Relaxed structures from a DFT study of an As vacancy near the interface of HfO2 on GaAs(110)

They can include metastable forms and reference structures, such as a clean host or a free molecule. Learned potentials proposed many of the starting structures, and made any amorphous part.

A periodic cell (As47Ga48H4Hf39O78, net moment 1 μB), relaxed in r2SCAN:
216
Lattice="11.3358 0 0 0 12.0234 0 -0.0142 0.5917 27.5038" pbc="T T T"
As 7.07 0.126 0.006
Ga 8.23 2.28 0.118
As 1.283 0.121 0.315
As 6.917 4.386 0.282
As 1.363 4.056 0.449
Ga 2.868 2.064 0.467
Ga 8.717 10.392 0.504
Ga 8.523 6.174 0.638
Ga 2.691 10.165 0.584
As 1.32 8.092 0.718
As 7.365 8.334 0.661
Ga 2.665 6.045 0.809
Ga 5.874 0.207 2.216
As 9.851 2.195 2.203
Ga 0.057 0.25 2.424
Ga 5.69 4.195 2.418
As 4.34 10.259 2.388
As 4.328 2.139 2.458
Ga 0.007 4.105 2.475
As 4.356 6.234 2.517
Ga 5.746 8.266 2.532
As 9.983 6.16 2.564
As 9.997 10.274 2.57
Ga 11.287 8.22 2.703
Ga 8.559 2.177 4.317
As 7.117 0.194 4.358
As 1.498 4.18 4.43
As 7.131 4.178 4.402
Ga 2.899 10.262 4.428
As 1.47 0.24 4.46
Ga 2.948 2.187 4.506
Ga 2.89 6.215 4.507
Ga 8.52 6.181 4.519
As 7.158 8.233 4.529
Ga 8.559 10.27 4.541
As 1.49 8.232 4.566
Ga 5.724 0.204 6.375
As 9.972 2.208 6.361
Ga 0.096 4.182 6.444
Ga 5.734 4.189 6.408
As 4.328 2.203 6.534
As 4.301 6.201 6.506
As 9.976 6.188 6.49
Ga 0.018 8.227 6.535
Ga 5.684 8.229 6.486
As 4.274 10.241 6.457
As 10.016 10.281 6.532
Ga 0.147 0.279 6.553
Ga 8.514 2.19 8.343
As 1.558 4.171 8.429
As 7.078 4.173 8.44
As 7.117 12.195 8.38
Ga 8.503 6.184 8.465
Ga 2.834 6.253 8.504
As 1.436 8.248 8.51
As 7.11 8.219 8.48
Ga 8.558 10.206 8.511
Ga 2.827 10.28 8.475
As 1.629 0.392 8.597
Ga 3.363 2.405 8.837
Ga 5.282 3.957 10.183
Ga 5.529 0.28 10.277
As 9.953 2.198 10.342
Ga 0.055 4.176 10.325
As 4.241 6.206 10.507
As 9.925 6.157 10.454
Ga 0.037 8.142 10.524
Ga 5.647 8.227 10.452
As 4.194 10.213 10.485
As 10.018 10.186 10.509
Ga 0.056 12.241 10.5
As 7.203 12.169 12.13
Ga 8.413 2.261 12.226
As 6.838 4.105 12.261
As 1.514 4.178 12.323
Ga 8.28 6.123 12.285
As 7.019 8.209 12.444
Ga 8.543 10.126 12.46
Ga 2.737 10.173 12.502
Ga 2.983 6.154 12.641
As 1.421 8.094 12.576
As 1.29 12.162 12.681
Ga 2.609 2.13 13.024
Ga 5.665 12.007 13.906
Ga 11.272 4.469 14.142
As 9.945 2.317 14.18
As 9.59 6.188 14.356
Ga 11.108 8.158 14.396
As 4.127 10.188 14.439
Ga 5.707 4.185 14.465
Ga 5.653 8.225 14.503
As 4.399 2.044 14.556
As 9.717 10.158 14.686
Ga 11.028 12.198 14.656
As 4.288 6.173 14.756
H 8.926 2.417 15.291
O 1.111 5.024 15.421
O 6.473 11.678 15.587
H 6.598 8.457 15.723
O 7.007 4.117 15.922
O 0.354 7.981 16.29
O 0.051 0.726 16.515
Hf 4.362 11.917 16.622
Hf 8.308 5.613 16.724
Hf 1.537 6.236 16.81
O 8.645 7.886 17.204
O 9.041 3.82 17.302
Hf 10.223 9.058 17.323
O 3.066 1.198 17.44
O 6.512 6.289 17.424
Hf 7.231 11.615 17.376
O 5.844 1.194 17.46
O 2.726 10.755 17.487
Hf 6.907 2.872 17.605
O 3.207 7.485 17.623
O 8.517 1.314 17.679
Hf 10.372 2.337 17.652
O 2.87 4.908 17.694
O 5.077 3.78 17.839
O 5.369 10.51 17.775
O 8.975 10.66 17.814
O 0.218 5.522 18.044
Hf 4.616 5.941 18.001
Hf 1.281 12.193 18.055
O 1.068 2.465 18.201
Hf 3.195 3.018 18.379
Hf 3.694 9.287 18.478
O 8.704 5.952 18.738
O 0.068 10.418 18.667
Hf 7.403 7.568 18.923
O 10.619 7.939 19.049
O 10.799 0.934 19.135
O 5.261 7.759 19.22
O 7.241 11.797 19.483
O 7.147 3.223 19.647
Hf 10.534 5.936 19.639
Hf 9.313 11.695 19.608
O 10.407 3.462 19.672
O 2.148 9.064 19.861
O 7.682 9.278 19.866
O 1.927 0.678 19.977
O 4.335 2.142 20.032
O 4.908 5.23 19.968
O 2.242 3.75 20.05
O 4.196 10.365 20.216
Hf 0.711 2.411 20.439
Hf 0.159 9.152 20.368
Hf 6.271 10.479 20.642
O 7.239 6.825 20.823
Hf 8.765 3.396 20.929
O 8.923 1.253 20.977
Hf 5.522 3.452 20.958
O 0.663 6.391 21.036
O 10.129 10.6 21.085
Hf 3.484 0.589 21.24
O 9.403 5.286 21.227
Hf 5.249 6.785 21.268
O 3.28 7.067 21.448
Hf 2.253 5.167 21.557
O 5.418 12.107 21.607
O 10.04 8.04 21.688
Hf 3.122 9.164 21.743
O 5.29 8.821 21.871
O 0.163 1.28 22.09
O 0.879 3.698 22.114
O 7.212 4.341 22.113
O 4.106 4.292 22.235
O 1.135 8.922 22.231
O 7.533 10.853 22.332
O 2.891 1.875 22.578
Hf 8.177 6.267 22.577
O 3.051 11.061 22.571
O 5.926 2.318 22.701
Hf 9.199 9.578 22.748
Hf 9.666 0.897 22.87
O 9.319 2.993 22.852
Hf 0.202 7.252 23.07
O 5.869 6.506 23.184
O 7.744 8.268 23.336
O 1.773 5.887 23.382
Hf 6.256 12.276 23.399
O 9.993 6.054 23.616
Hf 0.942 2.425 23.754
O 10.033 11.146 23.807
Hf 5.802 8.651 23.911
O 3.537 8.811 23.935
O 7.907 1.139 24.047
Hf 4.224 3.051 23.957
Hf 7.599 3.187 24.013
O 10.259 8.602 24.192
O 5.534 10.606 24.293
O 4.59 0.964 24.488
O 7.811 5.332 24.479
O 10.709 1.455 24.62
Hf 3.41 11.396 24.561
O 1.72 12.46 24.667
O 2.428 3.22 24.839
O 4.009 5.05 24.782
O 0.183 4.231 24.909
O 5.919 3.535 25.014
Hf 5.821 5.689 25.205
O 0.897 7.285 25.169
Hf 2.039 5.26 25.298
O 0.973 9.888 25.325
Hf 9.814 5.097 25.381
Hf 11.309 11.68 25.408
O 5.698 7.63 25.566
Hf 2.566 8.546 25.672
O 8.817 3.377 25.779
Hf 10.748 8.585 26.096
O 3.435 10.323 26.308
O 3.132 6.777 26.421
O 9.757 6.793 26.57
O 10.031 10.441 26.614
H 3.912 2.646 26.817
H 6.44 8.905 26.976

A periodic cell (As47Ga48H4Hf39O78, charge +3), relaxed in HSE06:
216
Lattice="11.3358 0 0 0 12.0234 0 -0.0142 0.5917 27.5038" pbc="T T T"
Ga 8.194 2.262 0.085
As 1.257 0.105 0.299
As 6.903 4.367 0.285
Ga 2.831 2.039 0.415
As 1.34 4.028 0.443
Ga 8.692 10.366 0.455
Ga 8.507 6.155 0.618
As 7.341 8.308 0.636
Ga 2.655 10.147 0.557
As 1.299 8.073 0.726
Ga 2.63 6.023 0.788
Ga 5.852 0.182 2.167
As 9.814 2.175 2.178
As 4.32 10.244 2.349
Ga 0.014 0.235 2.377
As 4.321 2.12 2.391
Ga 11.306 4.081 2.434
Ga 5.665 4.18 2.388
As 9.965 6.138 2.549
As 4.335 6.213 2.483
Ga 5.706 8.245 2.47
As 9.966 10.255 2.535
Ga 11.249 8.204 2.679
As 7.095 0.175 4.325
Ga 8.522 2.162 4.268
Ga 2.875 10.243 4.349
As 1.445 0.216 4.408
Ga 2.918 2.168 4.375
As 1.478 4.164 4.387
As 7.098 4.156 4.398
Ga 2.861 6.201 4.433
Ga 8.482 6.167 4.465
As 1.481 8.219 4.528
As 7.123 8.206 4.465
Ga 8.509 10.228 4.467
Ga 5.696 0.137 6.312
As 9.942 2.196 6.313
Ga 0.022 4.203 6.34
Ga 0.02 0.195 6.402
As 4.342 2.181 6.418
Ga 5.691 4.231 6.384
As 4.296 6.22 6.437
As 9.958 6.213 6.429
Ga 5.715 8.22 6.435
As 4.267 10.198 6.387
Ga 0.057 8.21 6.498
As 9.969 10.202 6.456
Ga 2.579 2.182 8.018
As 7.168 0.178 8.292
Ga 8.578 2.197 8.338
As 7.144 4.199 8.373
As 1.45 4.262 8.375
Ga 2.912 6.239 8.426
Ga 8.574 6.234 8.429
Ga 2.881 10.212 8.386
As 1.466 8.205 8.505
As 7.117 8.225 8.453
Ga 8.611 10.176 8.473
As 1.407 12.176 8.501
As 10 2.207 10.32
Ga 6.018 11.759 10.328
Ga 0.062 4.198 10.367
Ga 5.97 4.665 10.415
As 9.96 6.186 10.446
Ga 5.687 8.278 10.439
As 4.219 6.288 10.518
Ga 0.093 8.151 10.532
As 4.159 10.245 10.478
As 10.031 10.165 10.501
Ga 0.028 12.223 10.567
Ga 8.55 2.305 12.236
As 1.555 4.214 12.316
As 7.345 12.19 12.267
Ga 8.427 6.237 12.361
As 7.046 8.242 12.438
As 7.046 4.183 12.476
Ga 8.637 10.092 12.51
As 1.454 8.122 12.583
Ga 2.739 10.208 12.572
Ga 3.003 6.182 12.716
As 1.295 12.191 12.706
Ga 2.605 2.164 13.068
Ga 5.679 12.016 13.944
As 10.019 2.386 14.197
Ga 0.004 4.551 14.162
As 9.67 6.263 14.415
As 4.437 2.064 14.531
Ga 5.702 8.249 14.514
Ga 11.184 8.214 14.458
As 4.169 10.198 14.451
Ga 5.688 4.225 14.587
As 9.748 10.181 14.699
Ga 11.019 12.239 14.718
As 4.319 6.226 14.769
H 8.959 2.54 15.261
O 1.212 5.135 15.379
O 6.462 11.7 15.612
H 6.69 8.473 15.697
O 7.013 4.134 15.952
O 0.388 8.044 16.321
O 0.05 0.748 16.527
Hf 4.367 11.935 16.676
Hf 8.316 5.649 16.779
Hf 1.546 6.268 16.868
O 8.652 7.876 17.224
O 9.021 3.83 17.329
O 3.054 1.225 17.431
O 6.509 6.302 17.442
Hf 10.226 9.058 17.385
Hf 7.238 11.633 17.41
O 5.837 1.204 17.487
O 2.734 10.778 17.508
Hf 6.909 2.88 17.646
O 3.212 7.489 17.642
O 8.507 1.33 17.679
Hf 10.366 2.364 17.712
O 2.87 4.928 17.714
O 5.07 3.797 17.844
O 5.363 10.521 17.787
O 8.976 10.666 17.812
O 0.167 5.532 18.012
Hf 4.622 5.942 18.052
Hf 1.281 12.213 18.079
O 1.062 2.469 18.217
Hf 3.188 3.029 18.405
Hf 3.687 9.296 18.508
O 0.048 10.426 18.694
O 8.693 5.962 18.769
Hf 7.393 7.577 18.962
O 10.799 0.938 19.148
O 10.63 7.937 19.07
O 5.257 7.758 19.24
O 7.253 11.789 19.492
Hf 9.323 11.692 19.632
O 7.14 3.22 19.671
O 10.404 3.463 19.684
Hf 10.534 5.924 19.66
O 2.145 9.08 19.879
O 7.682 9.287 19.879
O 1.933 0.695 19.984
O 4.324 2.154 20.041
O 4.907 5.231 19.992
O 2.227 3.762 20.059
O 4.203 10.359 20.232
Hf 0.158 9.154 20.403
Hf 0.712 2.412 20.467
Hf 6.27 10.481 20.669
O 7.227 6.828 20.845
O 8.932 1.25 20.988
Hf 5.513 3.45 20.988
Hf 8.758 3.395 20.953
O 0.659 6.378 21.041
O 10.124 10.597 21.105
O 9.39 5.286 21.234
Hf 3.487 0.592 21.257
Hf 5.241 6.79 21.291
O 3.276 7.066 21.457
Hf 2.253 5.162 21.578
O 5.421 12.115 21.613
O 10.048 8.047 21.694
Hf 3.118 9.163 21.764
O 5.283 8.819 21.89
O 0.155 1.284 22.104
O 0.887 3.69 22.132
O 7.203 4.333 22.124
O 1.136 8.913 22.246
O 4.101 4.286 22.251
O 7.517 10.844 22.351
O 2.887 1.872 22.595
Hf 8.162 6.259 22.598
O 3.05 11.065 22.574
O 5.917 2.318 22.726
Hf 9.187 9.574 22.758
Hf 9.656 0.902 22.89
O 9.3 2.99 22.869
Hf 0.186 7.245 23.074
O 5.866 6.507 23.201
O 7.738 8.261 23.347
O 1.762 5.895 23.389
Hf 6.248 12.273 23.414
O 9.975 6.052 23.625
Hf 0.944 2.407 23.766
O 10.017 11.143 23.812
Hf 5.802 8.654 23.925
O 3.529 8.831 23.947
Hf 4.213 3.04 23.976
Hf 7.577 3.181 24.022
O 7.896 1.137 24.059
O 10.247 8.595 24.193
O 5.526 10.607 24.31
O 4.583 0.955 24.496
O 7.799 5.316 24.49
O 10.707 1.444 24.628
Hf 3.41 11.384 24.565
O 1.71 12.435 24.679
O 3.992 5.042 24.788
O 2.417 3.214 24.855
O 0.175 4.227 24.914
O 5.905 3.539 25.031
Hf 5.798 5.686 25.201
O 0.876 7.276 25.179
Hf 2.02 5.25 25.289
O 0.952 9.865 25.348
Hf 9.805 5.085 25.379
Hf 11.296 11.662 25.399
O 5.68 7.626 25.572
Hf 2.547 8.534 25.665
O 8.804 3.37 25.797
Hf 10.733 8.567 26.09
O 3.409 10.308 26.316
O 3.104 6.766 26.426
O 9.738 6.773 26.578
O 10.008 10.426 26.61
H 3.909 2.607 26.798
H 6.423 8.832 26.949
As 7.032 0.694 27.487

A periodic cell (As47Ga48H4Hf39O78, charge +2, net moment 1 μB), relaxed in HSE06:
216
Lattice="11.3358 0 0 0 12.0234 0 -0.0142 0.5917 27.5038" pbc="T T T"
Ga 8.204 2.262 0.093
As 1.261 0.102 0.302
As 6.907 4.367 0.286
Ga 2.838 2.039 0.423
As 1.344 4.029 0.444
Ga 8.699 10.366 0.465
Ga 8.514 6.154 0.625
As 7.346 8.307 0.644
Ga 2.664 10.146 0.565
As 1.302 8.072 0.724
Ga 2.637 6.022 0.792
Ga 5.859 0.179 2.179
As 9.82 2.174 2.184
Ga 0.021 0.231 2.387
As 4.322 2.115 2.401
Ga 11.314 4.08 2.445
Ga 5.67 4.176 2.398
As 4.324 10.24 2.361
As 4.337 6.21 2.493
Ga 5.714 8.24 2.488
As 9.971 10.25 2.543
As 9.969 6.136 2.556
Ga 11.258 8.202 2.689
As 7.1 0.169 4.331
Ga 8.529 2.156 4.282
As 1.447 0.211 4.417
Ga 2.922 2.161 4.398
As 1.483 4.158 4.398
As 7.1 4.151 4.406
Ga 2.885 10.24 4.375
Ga 2.864 6.197 4.453
Ga 8.491 6.158 4.485
As 1.482 8.217 4.541
As 7.128 8.2 4.483
Ga 8.517 10.224 4.485
Ga 5.727 0.143 6.343
As 9.947 2.189 6.325
Ga 0.028 0.192 6.421
As 4.344 2.17 6.426
Ga 0.044 4.18 6.37
Ga 5.692 4.216 6.402
As 9.967 6.194 6.448
As 4.268 10.209 6.411
As 4.294 6.211 6.455
Ga 0.041 8.207 6.51
Ga 5.704 8.221 6.453
As 9.957 10.206 6.482
Ga 2.695 2.149 8.16
Ga 8.55 2.168 8.334
As 7.127 12.199 8.349
As 1.478 4.221 8.398
As 7.14 4.188 8.386
Ga 2.899 6.222 8.45
Ga 8.557 6.226 8.441
Ga 2.874 10.197 8.426
As 1.457 8.192 8.508
As 7.112 8.222 8.462
Ga 8.569 10.199 8.499
As 1.414 12.171 8.511
As 9.975 2.205 10.329
Ga 5.676 12.227 10.309
Ga 0.054 4.186 10.367
Ga 5.887 4.532 10.415
As 9.953 6.18 10.45
Ga 5.679 8.297 10.444
As 4.23 6.269 10.518
Ga 0.078 8.151 10.533
As 10.017 10.168 10.505
As 4.191 10.268 10.474
Ga 0.016 12.226 10.562
As 7.268 12.2 12.179
Ga 8.514 2.268 12.254
As 1.552 4.2 12.313
Ga 8.409 6.235 12.356
As 7.036 8.244 12.444
As 7.045 4.182 12.47
Ga 8.584 10.132 12.485
Ga 2.751 10.203 12.517
As 1.452 8.121 12.579
Ga 2.995 6.175 12.693
As 1.303 12.184 12.691
Ga 2.643 2.146 13.009
Ga 5.692 12.036 13.93
As 10.016 2.368 14.197
Ga 0.001 4.527 14.156
As 9.672 6.251 14.408
Ga 11.174 8.212 14.44
As 4.157 10.219 14.43
As 4.425 2.067 14.545
Ga 5.679 8.262 14.51
Ga 5.688 4.221 14.566
As 9.742 10.183 14.683
Ga 11.037 12.229 14.697
As 4.307 6.222 14.762
H 8.96 2.506 15.269
O 1.194 5.106 15.394
O 6.466 11.696 15.607
H 6.653 8.476 15.71
O 7.011 4.138 15.953
O 0.388 8.04 16.313
O 0.057 0.743 16.523
Hf 4.369 11.935 16.652
Hf 8.318 5.642 16.763
Hf 1.552 6.267 16.849
O 8.653 7.88 17.218
O 9.031 3.828 17.321
O 3.063 1.22 17.436
O 6.514 6.304 17.439
Hf 10.227 9.063 17.364
Hf 7.235 11.629 17.399
O 5.845 1.205 17.477
O 2.735 10.776 17.499
Hf 6.913 2.88 17.637
O 3.218 7.492 17.639
O 8.516 1.326 17.686
Hf 10.372 2.357 17.691
O 2.877 4.928 17.709
O 5.077 3.796 17.85
O 5.364 10.523 17.78
O 8.975 10.665 17.812
O 0.19 5.542 18.023
Hf 4.625 5.945 18.041
Hf 1.287 12.212 18.071
O 1.069 2.47 18.212
Hf 3.194 3.03 18.396
Hf 3.691 9.301 18.497
O 0.051 10.429 18.686
O 8.701 5.96 18.758
Hf 7.401 7.575 18.949
O 10.806 0.942 19.143
O 10.629 7.943 19.064
O 5.262 7.758 19.237
O 7.254 11.791 19.49
Hf 9.325 11.698 19.619
O 7.145 3.222 19.667
O 10.408 3.465 19.679
Hf 10.538 5.932 19.653
O 2.147 9.083 19.873
O 7.679 9.284 19.876
O 1.936 0.694 19.982
O 4.329 2.154 20.041
O 4.908 5.234 19.99
O 2.235 3.762 20.054
O 4.206 10.361 20.226
Hf 0.159 9.16 20.391
Hf 0.715 2.415 20.455
Hf 6.274 10.482 20.662
O 7.233 6.826 20.838
Hf 8.764 3.397 20.944
O 8.935 1.253 20.983
Hf 5.518 3.453 20.982
O 0.662 6.379 21.041
O 10.123 10.601 21.097
O 9.394 5.288 21.23
Hf 3.489 0.594 21.252
Hf 5.247 6.796 21.28
O 3.28 7.068 21.455
Hf 2.257 5.163 21.573
O 5.423 12.114 21.612
O 10.051 8.049 21.69
Hf 3.119 9.165 21.756
O 5.285 8.823 21.887
O 0.159 1.286 22.097
O 0.892 3.691 22.126
O 7.209 4.333 22.121
O 4.103 4.283 22.25
O 1.137 8.915 22.239
O 7.521 10.845 22.347
O 2.89 1.87 22.593
Hf 8.166 6.26 22.591
O 3.054 11.065 22.57
O 5.921 2.319 22.721
Hf 9.192 9.576 22.753
Hf 9.662 0.902 22.882
O 9.306 2.991 22.863
Hf 0.191 7.246 23.069
O 5.869 6.508 23.193
O 7.741 8.263 23.342
O 1.767 5.895 23.386
Hf 6.252 12.273 23.41
O 9.979 6.055 23.622
Hf 0.95 2.407 23.758
O 10.022 11.144 23.807
Hf 5.805 8.653 23.921
O 3.53 8.836 23.947
Hf 4.218 3.04 23.973
Hf 7.585 3.182 24.018
O 7.902 1.138 24.052
O 10.251 8.597 24.19
O 5.532 10.606 24.307
O 4.587 0.954 24.492
O 7.803 5.318 24.485
O 10.713 1.444 24.621
Hf 3.415 11.38 24.562
O 1.715 12.434 24.675
O 2.42 3.216 24.849
O 3.998 5.041 24.788
O 0.178 4.23 24.91
O 5.911 3.539 25.025
Hf 5.805 5.685 25.199
O 0.881 7.278 25.174
Hf 2.025 5.25 25.289
O 0.956 9.867 25.345
Hf 9.808 5.087 25.377
Hf 11.301 11.664 25.399
O 5.687 7.625 25.567
Hf 2.55 8.536 25.668
O 8.808 3.372 25.793
Hf 10.736 8.569 26.088
O 3.414 10.31 26.315
O 3.108 6.767 26.424
O 9.742 6.775 26.576
O 10.012 10.426 26.607
H 3.906 2.608 26.794
H 6.428 8.836 26.957
As 7.039 0.694 27.492

A periodic cell (As47Ga48H4Hf39O78, charge +1), relaxed in HSE06:
216
Lattice="11.3358 0 0 0 12.0234 0 -0.0142 0.5917 27.5038" pbc="T T T"
As 7.066 0.121 0.006
Ga 8.221 2.278 0.11
As 1.278 0.119 0.314
As 6.918 4.384 0.281
Ga 2.864 2.057 0.456
As 1.367 4.05 0.453
Ga 8.714 10.386 0.489
Ga 8.525 6.17 0.634
Ga 2.685 10.163 0.575
As 1.318 8.089 0.723
As 7.36 8.327 0.654
Ga 2.663 6.042 0.803
Ga 5.872 0.206 2.205
As 9.844 2.194 2.192
Ga 0.048 0.252 2.414
As 4.331 2.139 2.445
Ga 5.688 4.196 2.407
As 4.338 10.261 2.379
Ga 0.001 4.104 2.462
As 4.358 6.236 2.51
Ga 5.743 8.268 2.518
As 9.986 6.161 2.56
As 9.99 10.275 2.563
Ga 11.28 8.223 2.701
Ga 8.557 2.186 4.301
As 1.467 0.245 4.45
As 7.115 0.203 4.354
As 1.498 4.184 4.413
As 7.134 4.186 4.393
Ga 2.892 10.266 4.403
Ga 2.945 2.193 4.475
Ga 2.891 6.218 4.488
Ga 8.523 6.188 4.507
As 7.162 8.239 4.513
Ga 8.555 10.276 4.53
As 1.493 8.234 4.559
Ga 5.686 0.21 6.34
As 9.972 2.216 6.348
Ga 0.09 4.194 6.412
Ga 5.742 4.198 6.393
As 4.277 10.235 6.434
Ga 0.152 0.294 6.538
As 4.318 2.222 6.51
As 4.307 6.206 6.489
As 9.978 6.198 6.482
Ga 0.034 8.23 6.528
Ga 5.694 8.227 6.463
As 10.033 10.287 6.514
As 7.167 0.185 8.307
Ga 8.544 2.24 8.343
As 1.537 4.225 8.406
As 7.066 4.181 8.443
Ga 2.839 10.307 8.431
Ga 8.513 6.181 8.458
Ga 2.855 6.28 8.482
As 7.122 8.217 8.459
As 1.452 8.271 8.511
Ga 8.601 10.18 8.49
As 1.632 0.409 8.593
Ga 3.264 2.453 8.75
Ga 5.28 3.901 10.189
As 9.982 2.205 10.331
Ga 0.067 4.195 10.327
Ga 5.931 11.814 10.31
As 9.933 6.164 10.449
Ga 5.671 8.174 10.432
As 4.246 6.17 10.491
Ga 0.056 8.142 10.522
As 4.169 10.178 10.483
As 10.037 10.186 10.503
Ga 0.075 12.242 10.508
Ga 8.459 2.321 12.21
As 7.308 12.171 12.24
As 6.833 4.108 12.259
As 1.523 4.197 12.319
Ga 8.293 6.117 12.28
As 7.029 8.202 12.431
Ga 8.603 10.073 12.48
Ga 3.005 6.159 12.641
As 1.434 8.095 12.572
Ga 2.725 10.186 12.552
As 1.29 12.178 12.691
Ga 2.607 2.151 13.031
Ga 5.656 12 13.922
Ga 11.29 4.503 14.143
As 9.961 2.349 14.173
As 9.592 6.204 14.35
Ga 11.128 8.161 14.41
As 4.149 10.175 14.449
As 4.414 2.041 14.54
Ga 5.719 4.183 14.481
Ga 5.671 8.208 14.497
As 4.298 6.17 14.746
As 9.737 10.163 14.684
Ga 11.02 12.223 14.673
H 8.932 2.471 15.273
O 1.127 5.063 15.411
O 6.451 11.686 15.603
H 6.641 8.443 15.699
O 7.003 4.119 15.931
O 0.351 7.997 16.293
O 0.043 0.743 16.513
Hf 4.358 11.929 16.644
Hf 8.304 5.622 16.736
Hf 1.537 6.248 16.828
O 8.64 7.879 17.207
O 9.024 3.82 17.31
Hf 10.214 9.054 17.344
O 3.053 1.215 17.432
O 6.508 6.289 17.431
Hf 7.225 11.62 17.391
O 5.837 1.196 17.473
O 2.725 10.771 17.495
Hf 6.9 2.874 17.62
O 3.206 7.487 17.625
O 8.507 1.319 17.68
Hf 10.362 2.347 17.674
O 2.869 4.915 17.694
O 5.07 3.786 17.848
O 5.357 10.516 17.778
O 8.967 10.66 17.808
O 0.206 5.536 18.043
Hf 4.614 5.94 18.015
Hf 1.276 12.21 18.061
O 1.059 2.466 18.207
Hf 3.185 3.025 18.389
Hf 3.684 9.292 18.486
O 8.7 5.955 18.74
O 0.048 10.424 18.674
Hf 7.395 7.564 18.931
O 10.797 0.938 19.134
O 10.616 7.943 19.057
O 5.253 7.75 19.223
O 7.247 11.789 19.485
Hf 10.529 5.936 19.647
Hf 9.315 11.696 19.611
O 7.139 3.219 19.657
O 10.399 3.46 19.673
O 2.142 9.077 19.866
O 7.662 9.276 19.858
O 1.928 0.692 19.977
O 4.322 2.152 20.037
O 2.227 3.76 20.05
O 4.9 5.232 19.978
O 4.198 10.354 20.219
Hf 0.706 2.415 20.446
Hf 0.153 9.157 20.38
Hf 6.266 10.477 20.652
O 7.229 6.823 20.827
Hf 8.756 3.396 20.935
O 8.93 1.251 20.98
Hf 5.513 3.455 20.969
O 0.655 6.383 21.041
O 10.118 10.599 21.088
Hf 3.481 0.596 21.247
O 9.389 5.287 21.225
Hf 5.241 6.792 21.269
O 3.276 7.069 21.452
Hf 2.248 5.165 21.569
O 5.414 12.111 21.602
O 10.046 8.052 21.689
Hf 3.115 9.165 21.75
O 5.281 8.821 21.877
O 0.158 1.287 22.092
O 0.885 3.692 22.12
O 7.204 4.335 22.114
O 4.1 4.287 22.241
O 1.132 8.919 22.231
O 7.519 10.845 22.336
O 2.887 1.874 22.589
Hf 8.163 6.263 22.582
O 3.047 11.067 22.564
O 5.916 2.32 22.71
Hf 9.193 9.579 22.753
Hf 9.663 0.905 22.878
O 9.303 2.992 22.854
Hf 0.191 7.251 23.07
O 5.867 6.512 23.184
O 7.74 8.267 23.334
O 1.763 5.894 23.384
Hf 6.249 12.277 23.397
O 9.978 6.06 23.617
Hf 0.95 2.413 23.755
O 10.023 11.15 23.807
Hf 5.801 8.655 23.912
O 3.53 8.839 23.944
O 7.899 1.14 24.044
Hf 4.218 3.047 23.965
Hf 7.589 3.185 24.018
O 10.252 8.603 24.192
O 5.53 10.61 24.294
O 4.587 0.958 24.484
O 7.802 5.324 24.477
O 10.713 1.451 24.618
Hf 3.413 11.385 24.557
O 1.716 12.445 24.67
O 2.421 3.223 24.843
O 4 5.047 24.784
O 0.179 4.24 24.916
O 5.912 3.543 25.016
Hf 5.809 5.69 25.199
O 0.888 7.289 25.171
Hf 2.029 5.258 25.295
O 0.96 9.881 25.338
Hf 9.807 5.099 25.377
Hf 11.305 11.675 25.405
O 5.697 7.631 25.561
Hf 2.553 8.546 25.675
O 8.81 3.38 25.784
Hf 10.743 8.581 26.092
O 3.423 10.322 26.309
O 3.119 6.777 26.42
O 9.75 6.788 26.572
O 10.024 10.439 26.612
H 3.918 2.632 26.811
H 6.44 8.871 26.967
